Relaxed structures from a DFT study of N on C's site at the perfect screw dislocation in SiC (F-43m)

They can include metastable forms and reference structures, such as a clean host or a free molecule. Learned potentials proposed many of the starting structures, and made any amorphous part.

The defect in the dipole's cell (C287NSi288, charge +1), relaxed in r2SCAN:
576
Lattice="16.3671 -15.1168 1.5399 15.8743 15.1168 -1.5401 0 0 12.3218" pbc="T T T"
Si 23.154 7.871 -0.748
C 10.642 7.188 -0.558
C 21.361 7.275 -0.592
Si 10.644 5.303 -0.513
Si 12.424 7.83 -0.457
Si 19.551 10.425 -0.459
C 14.235 4.708 -0.38
C 19.582 4.76 -0.441
Si 16.01 5.359 -0.377
C 16 7.245 -0.408
Si 17.78 7.892 -0.439
C 12.419 9.716 -0.426
C 17.77 9.78 -0.396
Si 14.194 10.365 -0.359
Si 14.261 2.823 -0.273
C 14.172 12.251 -0.248
Si 15.936 12.91 -0.219
C 10.922 -0.392 0.048
Si 31.343 0.307 0.02
C 15.88 14.796 -0.026
Si 4.422 0.369 0.069
C 19.735 -2.808 0.293
Si 10.876 -2.281 0.296
C 4.374 2.25 0.299
Si 27.689 2.783 0.323
C 25.905 2.117 0.411
C 9.128 -2.991 0.523
Si 6.147 2.867 0.506
Si 9.095 -4.818 0.601
C 6.143 4.756 0.587
C 23.399 -5.326 0.697
Si 24.064 5.347 0.693
C 24.066 7.231 0.738
C 7.285 -5.363 0.841
Si 7.939 5.336 0.822
C 7.944 7.228 0.783
Si 25.192 -4.746 0.928
C 22.261 4.783 0.919
Si 9.741 7.824 0.939
C 25.141 -2.818 1.021
Si 22.259 2.926 0.993
Si 20.464 7.907 0.987
C 20.46 9.797 1.035
Si 5.422 -2.137 1.145
C 8.27 -0.462 1.121
C 9.804 2.144 1.077
C 11.552 4.684 1.071
Si 13.331 5.327 1.136
Si 18.684 5.385 1.109
C 13.322 7.214 1.1
C 18.68 7.27 1.084
Si 15.101 7.861 1.134
Si 11.523 10.342 1.102
C 3.649 -2.799 1.202
Si 26.952 -2.248 1.229
C 20.496 2.246 1.206
Si 11.575 2.795 1.179
C 16.909 4.738 1.172
C 15.09 9.747 1.172
Si 16.866 10.398 1.171
C 15.164 2.195 1.304
Si 16.928 2.853 1.278
C 16.836 12.284 1.285
Si 20.477 0.363 1.442
C 26.849 -0.375 1.461
C 18.749 -0.29 1.525
Si 9.946 0.266 1.462
Si 15.221 0.31 1.507
Si 28.658 0.281 1.548
C 5.317 -0.256 1.577
C 13.472 -0.35 1.555
Si 1.752 0.339 1.55
C 15.411 -12.922 1.749
Si 13.517 -2.235 1.747
Si 17.178 -12.266 1.773
C 17.087 -2.832 1.766
Si 18.841 -2.165 1.786
C 28.601 2.161 1.809
Si 3.475 2.875 1.842
C 17.157 -10.376 1.879
Si 13.576 -9.794 1.916
Si 18.933 -9.732 1.943
Si 15.346 -7.257 1.92
C 15.338 -5.369 1.883
Si 17.111 -4.72 1.884
C 11.755 -2.888 1.852
C 11.793 -10.442 1.98
C 13.568 -7.905 1.955
C 18.932 -7.838 1.97
C 20.726 -5.294 2.025
Si 11.764 -4.773 1.958
Si 8.18 -2.25 2.01
Si 9.985 -7.286 2.121
Si 20.716 -7.206 2.071
C 9.986 -5.408 2.121
Si 6.997 0.444 2.107
C 7.053 2.309 2.099
Si 24.984 2.803 2.094
Si 22.525 -4.721 2.2
N 22.615 -2.895 2.249
C 24.98 4.692 2.16
Si 23.156 7.879 2.332
Si 6.377 -4.696 2.444
C 8.859 4.696 2.435
C 26.108 -5.41 2.482
C 6.385 -2.794 2.539
Si 23.125 0.438 2.468
C 23.176 2.299 2.488
Si 8.859 2.803 2.497
Si 21.363 5.394 2.5
C 10.637 7.205 2.524
C 21.363 7.276 2.492
Si 24.338 -2.281 2.639
C 19.584 4.758 2.639
Si 10.646 5.313 2.568
Si 12.422 7.836 2.624
Si 17.778 7.889 2.642
Si 19.549 10.42 2.621
C 27.874 -2.889 2.748
Si 19.596 2.876 2.744
C 14.231 4.704 2.701
Si 16.007 5.356 2.704
C 15.999 7.242 2.673
C 12.413 9.723 2.656
C 17.769 9.776 2.684
Si 14.191 10.369 2.722
Si 2.728 -2.175 2.808
Si 29.642 -2.235 2.848
C 12.48 2.161 2.782
C 17.831 2.227 2.836
Si 14.253 2.816 2.808
C 14.164 12.257 2.834
Si 15.931 12.912 2.863
C 29.593 -0.35 3.037
C 21.455 -0.301 2.98
Si 12.531 0.279 3.044
Si 17.868 0.344 3.036
C 10.73 -0.376 3.133
C 2.63 -0.292 3.058
C 16.126 -0.32 3.074
Si 26.07 0.258 3.132
Si 31.347 0.308 3.082
Si 4.365 0.359 3.142
C 15.866 14.798 3.059
C 18.076 -12.89 3.291
Si 14.503 -12.301 3.322
C 14.421 -2.865 3.302
Si 16.18 -2.205 3.27
C 14.478 -10.412 3.432
Si 16.255 -9.762 3.428
C 18.021 -5.336 3.45
Si 14.439 -4.751 3.415
C 19.805 -2.804 3.373
Si 10.833 -2.252 3.376
C 4.371 2.251 3.38
Si 27.697 2.793 3.414
C 19.828 -10.356 3.49
C 16.248 -7.873 3.461
Si 12.67 -7.285 3.512
Si 18.026 -7.227 3.493
C 12.667 -5.4 3.483
Si 19.799 -4.697 3.52
Si 21.577 -2.162 3.465
C 24.384 -0.487 3.466
C 25.922 2.135 3.515
Si 10.895 -9.808 3.567
Si 21.608 -9.729 3.632
C 10.891 -7.927 3.615
C 21.61 -7.845 3.644
C 9.046 -2.82 3.599
Si 6.136 2.922 3.597
Si 9.065 -4.743 3.678
C 6.139 4.784 3.675
Si 23.406 -7.263 3.815
C 23.416 -5.378 3.777
Si 24.06 5.34 3.771
C 24.063 7.227 3.814
C 7.28 -5.346 3.922
Si 7.942 5.339 3.907
C 7.947 7.227 3.869
Si 25.23 -4.834 4.013
C 22.265 4.751 4.003
Si 9.741 7.822 4.041
C 25.266 -3.005 4.102
Si 22.272 2.866 4.081
Si 20.459 7.905 4.067
C 20.453 9.79 4.117
Si 5.423 -2.158 4.223
C 9.784 2.117 4.179
C 11.546 4.674 4.152
Si 13.328 5.323 4.216
Si 18.683 5.382 4.187
C 13.32 7.211 4.179
C 18.677 7.267 4.164
Si 15.1 7.861 4.213
Si 11.522 10.337 4.197
C 3.649 -2.81 4.281
Si 27.012 -2.283 4.312
C 20.502 2.232 4.277
Si 11.564 2.78 4.267
C 16.907 4.736 4.251
C 15.09 9.748 4.251
Si 16.867 10.399 4.25
C 15.163 2.194 4.38
Si 16.927 2.852 4.355
C 16.84 12.287 4.364
C 27.044 -0.396 4.547
Si 20.548 0.352 4.504
C 13.47 -0.353 4.602
C 5.259 -0.291 4.634
C 18.785 -0.291 4.598
Si 1.75 0.339 4.641
Si 15.217 0.308 4.568
Si 28.741 0.278 4.631
Si 6.978 0.417 4.623
Si 9.899 0.24 4.72
C 15.41 -12.923 4.826
C 17.097 -2.831 4.842
Si 13.512 -2.239 4.813
Si 17.177 -12.268 4.851
C 11.75 -2.895 4.908
Si 18.864 -2.171 4.855
C 28.62 2.161 4.889
Si 3.474 2.874 4.926
C 17.155 -10.381 4.959
Si 13.578 -9.791 4.999
Si 18.93 -9.737 5.023
C 13.569 -7.903 5.037
C 18.925 -7.849 5.05
Si 15.347 -7.256 5.002
C 15.34 -5.368 4.965
Si 11.762 -4.778 5.025
Si 17.114 -4.719 4.964
C 11.798 -10.436 5.065
Si 20.707 -7.22 5.15
C 20.704 -5.33 5.101
C 22.495 -2.828 5.125
C 24.382 -0.479 5.147
Si 9.983 -7.29 5.182
C 9.983 -5.41 5.17
Si 22.492 -4.721 5.241
C 7.042 2.24 5.157
Si 24.962 2.799 5.178
C 24.97 4.691 5.242
Si 8.173 -2.301 5.267
Si 23.154 7.87 5.412
Si 6.367 -4.71 5.533
Si 24.304 -2.304 5.511
C 8.85 4.689 5.515
C 26.109 -5.415 5.6
C 6.366 -2.822 5.642
C 8.263 -0.471 5.607
C 23.164 2.239 5.592
Si 8.839 2.795 5.577
Si 21.36 5.395 5.569
C 10.642 7.186 5.606
C 21.36 7.273 5.568
C 19.583 4.753 5.714
Si 10.643 5.302 5.65
Si 12.424 7.829 5.706
Si 17.779 7.892 5.721
C 12.42 9.714 5.738
Si 19.551 10.425 5.702
Si 19.595 2.87 5.815
C 14.235 4.709 5.781
Si 16.009 5.359 5.783
C 16 7.245 5.753
C 17.77 9.78 5.765
Si 14.194 10.365 5.803
C 27.876 -2.897 5.856
Si 2.733 -2.17 5.888
Si 29.64 -2.239 5.944
C 12.498 2.164 5.863
C 17.828 2.223 5.912
Si 14.26 2.823 5.887
C 14.173 12.251 5.915
Si 15.937 12.91 5.943
Si 26.025 0.243 6.034
C 29.592 -0.354 6.15
C 2.66 -0.286 6.142
C 16.112 -0.32 6.147
C 21.382 -0.295 6.105
Si 12.614 0.279 6.121
Si 17.866 0.34 6.099
Si 23.101 0.42 6.123
C 15.88 14.796 6.136
C 10.921 -0.392 6.209
Si 31.344 0.307 6.181
Si 4.422 0.369 6.23
Si 16.175 -2.205 6.342
C 18.074 -12.89 6.373
Si 14.51 -12.296 6.403
C 14.412 -2.861 6.378
C 14.482 -10.41 6.512
Si 16.257 -9.761 6.508
C 16.247 -7.874 6.542
C 18.017 -5.341 6.531
Si 14.434 -4.749 6.493
C 19.772 -2.811 6.466
Si 10.875 -2.281 6.456
Si 21.542 -2.157 6.53
C 4.374 2.25 6.46
Si 27.689 2.782 6.485
C 19.828 -10.356 6.572
Si 10.888 -9.805 6.647
Si 12.666 -7.282 6.593
Si 18.024 -7.23 6.573
C 12.659 -5.394 6.563
Si 19.794 -4.701 6.595
C 25.906 2.116 6.573
Si 21.607 -9.722 6.723
C 10.881 -7.914 6.696
C 21.609 -7.838 6.728
C 9.127 -2.991 6.684
Si 6.147 2.867 6.667
C 6.143 4.755 6.748
C 23.403 -5.348 6.847
Si 9.095 -4.819 6.761
Si 23.404 -7.244 6.892
Si 24.064 5.347 6.853
C 7.943 7.229 6.944
C 24.066 7.232 6.898
C 7.285 -5.364 7.001
Si 7.938 5.337 6.984
Si 25.191 -4.748 7.089
C 22.26 4.784 7.078
Si 9.738 7.826 7.101
Si 20.464 7.907 7.146
C 25.169 -2.822 7.17
C 9.804 2.145 7.239
Si 22.257 2.927 7.151
C 11.552 4.684 7.233
C 18.68 7.269 7.242
C 20.46 9.797 7.195
Si 5.421 -2.137 7.306
C 8.27 -0.462 7.282
Si 11.575 2.795 7.341
C 16.909 4.737 7.33
Si 13.331 5.326 7.297
Si 18.685 5.383 7.265
C 13.322 7.213 7.263
Si 15.101 7.861 7.295
C 15.09 9.747 7.334
Si 11.519 10.342 7.264
Si 16.865 10.397 7.333
C 3.649 -2.799 7.364
Si 26.96 -2.251 7.386
C 20.491 2.252 7.362
Si 16.927 2.852 7.433
C 16.836 12.284 7.448
C 15.163 2.194 7.463
C 26.852 -0.376 7.621
Si 9.946 0.266 7.623
Si 20.478 0.368 7.588
C 13.471 -0.351 7.714
C 5.317 -0.256 7.739
C 18.747 -0.291 7.683
Si 1.753 0.339 7.711
Si 15.22 0.309 7.663
Si 28.658 0.281 7.708
C 15.41 -12.923 7.91
Si 17.177 -12.267 7.933
C 17.079 -2.833 7.922
Si 13.515 -2.236 7.903
Si 18.836 -2.172 7.926
C 17.155 -10.379 8.04
C 15.336 -5.371 8.043
Si 17.108 -4.721 8.041
C 11.754 -2.889 8.011
C 28.601 2.162 7.97
Si 3.475 2.875 8.003
C 11.792 -10.443 8.141
Si 13.575 -9.795 8.077
Si 18.93 -9.735 8.103
C 13.567 -7.906 8.115
C 18.926 -7.845 8.131
Si 15.345 -7.258 8.08
Si 11.764 -4.773 8.118
Si 20.708 -7.211 8.23
C 20.706 -5.317 8.183
C 22.511 -2.797 8.217
Si 8.18 -2.25 8.17
Si 9.985 -7.286 8.281
C 9.986 -5.408 8.281
Si 22.497 -4.701 8.321
Si 6.997 0.444 8.268
C 7.053 2.31 8.26
Si 24.982 2.806 8.255
C 24.98 4.695 8.32
Si 23.157 7.88 8.492
C 26.105 -5.409 8.645
Si 6.378 -4.696 8.605
Si 23.121 0.449 8.637
C 23.173 2.309 8.649
C 8.858 4.7 8.597
C 6.385 -2.794 8.7
Si 8.859 2.804 8.659
Si 10.645 5.315 8.73
Si 21.363 5.397 8.659
C 10.636 7.207 8.686
C 21.364 7.278 8.653
Si 24.306 -2.248 8.756
C 19.582 4.765 8.797
C 16 7.241 8.833
Si 12.421 7.836 8.785
Si 17.779 7.888 8.802
C 12.411 9.724 8.818
C 17.77 9.775 8.844
Si 19.55 10.42 8.782
C 27.873 -2.889 8.911
C 12.481 2.16 8.943
Si 19.59 2.887 8.896
C 14.232 4.703 8.861
Si 16.008 5.355 8.863
Si 14.189 10.369 8.884
Si 2.728 -2.175 8.97
Si 29.64 -2.235 9.011
C 17.827 2.23 8.994
Si 14.254 2.815 8.968
C 14.16 12.257 8.997
Si 15.929 12.912 9.025
C 29.593 -0.35 9.198
C 2.63 -0.292 9.219
C 16.121 -0.319 9.231
C 21.43 -0.247 9.155
Si 12.532 0.279 9.204
Si 17.86 0.348 9.184
Si 31.347 0.308 9.243
C 15.866 14.798 9.22
C 10.731 -0.376 9.294
Si 26.07 0.268 9.291
Si 4.365 0.36 9.303
Si 16.169 -2.204 9.422
C 18.076 -12.89 9.452
Si 14.503 -12.301 9.483
C 14.415 -2.866 9.46
C 19.759 -2.796 9.539
Si 10.834 -2.252 9.536
C 4.372 2.252 9.542
C 14.478 -10.412 9.593
Si 16.255 -9.762 9.589
C 16.246 -7.873 9.622
C 12.666 -5.401 9.644
C 18.015 -5.336 9.611
Si 14.437 -4.751 9.574
Si 21.513 -2.114 9.559
C 24.389 -0.462 9.63
Si 27.699 2.797 9.574
C 19.828 -10.356 9.651
Si 10.895 -9.807 9.728
Si 12.67 -7.285 9.673
Si 18.023 -7.228 9.652
Si 19.792 -4.694 9.671
C 25.925 2.145 9.676
Si 21.607 -9.728 9.793
C 10.891 -7.925 9.776
C 21.607 -7.844 9.804
Si 9.066 -4.743 9.839
C 9.046 -2.82 9.76
Si 6.136 2.923 9.758
C 6.139 4.786 9.836
C 23.403 -5.36 9.929
Si 24.06 5.343 9.932
Si 23.399 -7.249 9.969
C 7.942 7.239 10.029
C 24.064 7.23 9.975
C 7.28 -5.345 10.083
Si 7.941 5.346 10.067
Si 25.216 -4.819 10.165
C 25.241 -2.99 10.249
Si 22.268 2.878 10.238
C 22.264 4.758 10.165
Si 9.739 7.828 10.199
Si 20.46 7.906 10.228
C 9.785 2.117 10.34
C 11.547 4.674 10.312
Si 18.683 5.384 10.349
C 13.321 7.211 10.34
C 18.678 7.268 10.325
C 20.454 9.791 10.278
C 3.649 -2.81 10.442
Si 5.423 -2.158 10.384
C 20.489 2.265 10.439
Si 11.565 2.78 10.427
C 16.908 4.737 10.412
Si 13.329 5.322 10.377
Si 15.101 7.86 10.374
C 15.091 9.747 10.411
Si 11.517 10.339 10.356
Si 16.867 10.398 10.411
Si 26.997 -2.279 10.466
C 15.163 2.194 10.542
Si 16.927 2.854 10.515
C 16.84 12.286 10.524
Si 20.517 0.403 10.639
C 27.041 -0.391 10.707
Si 15.216 0.309 10.728
C 13.47 -0.354 10.764
C 5.259 -0.291 10.795
C 18.769 -0.275 10.755
Si 1.75 0.339 10.803
Si 28.739 0.28 10.791
Si 6.979 0.417 10.784
Si 9.9 0.241 10.881
C 15.411 -12.922 10.987
Si 17.177 -12.268 11.012
C 17.072 -2.829 11.004
Si 13.511 -2.238 10.975
Si 18.812 -2.153 10.986
C 28.62 2.163 11.05
C 17.155 -10.38 11.12
C 15.338 -5.368 11.127
Si 17.11 -4.719 11.124
C 11.75 -2.895 11.069
Si 3.474 2.875 11.087
C 11.799 -10.433 11.226
Si 13.579 -9.789 11.159
Si 18.93 -9.736 11.183
C 13.57 -7.902 11.198
C 18.924 -7.847 11.21
Si 15.347 -7.256 11.163
Si 11.762 -4.777 11.187
Si 9.984 -7.288 11.343
Si 20.705 -7.219 11.307
C 9.983 -5.409 11.331
C 20.699 -5.325 11.26
C 22.496 -2.831 11.292
C 24.381 -0.469 11.302
C 7.043 2.241 11.318
Si 24.963 2.803 11.335
Si 22.484 -4.721 11.399
Si 8.174 -2.301 11.428
C 24.97 4.694 11.402
Si 6.367 -4.709 11.694
Si 24.298 -2.29 11.667
C 23.161 2.246 11.75
Si 8.839 2.796 11.737
C 8.85 4.691 11.674
Si 21.36 5.398 11.732
C 26.102 -5.406 11.756
C 6.367 -2.822 11.803
C 8.263 -0.471 11.768
C 27.861 -2.894 12.017
Si 2.733 -2.17 12.048
C 12.499 2.164 12.024
Si 19.591 2.88 11.983
Si 29.633 -2.238 12.105
C 17.827 2.229 12.077
C 21.358 -0.25 12.235
Si 26.026 0.247 12.194
C 29.59 -0.353 12.311
C 2.66 -0.286 12.303
C 16.111 -0.318 12.311
Si 12.615 0.28 12.283
Si 17.86 0.347 12.264
Si 23.103 0.431 12.271
C 18.074 -12.89 12.534
C 14.41 -2.86 12.543
Si 16.169 -2.202 12.51
Si 21.39 -2.069 12.456
Si 14.511 -12.295 12.564
C 14.483 -10.409 12.673
C 19.829 -10.353 12.733
Si 16.258 -9.76 12.669
C 16.249 -7.872 12.703
Si 18.026 -7.228 12.733
C 12.659 -5.394 12.725
C 18.02 -5.337 12.694
Si 14.434 -4.748 12.656
Si 10.889 -9.803 12.808
Si 12.666 -7.281 12.754
Si 19.798 -4.705 12.753
Si 21.608 -9.72 12.884
C 10.882 -7.913 12.857
C 21.61 -7.832 12.888
Si 23.403 -7.239 13.056
